DFT results

1. TiWP (space group Pmmn): vdW-DF-cx density of states within about 0.2 eV of the Fermi level 0.623 states/eV per atom
2. AuCu4InSn2 (space group Pmm2, No. 25): PBEsol energy of formation 0.04 eV/atom